Simulation summary

an isolated neutral H–Cd atom pair (ΔE = E_pair − ΣE_atom, lowest electronic state identified) was studied in scalar-relativistic MP2 (remark: not checked against measurements), where its interaction energy (0.25 Å apart) equals 633.3 eV, its interaction energy (0.3 Å apart) equals 431.9 eV, its interaction energy (0.35 Å apart) equals 300.6 eV, its interaction energy (0.4 Å apart) equals 212.3 eV, its interaction energy (0.45 Å apart) equals 152.2 eV and its interaction energy (0.5 Å apart) equals 110.9 eV.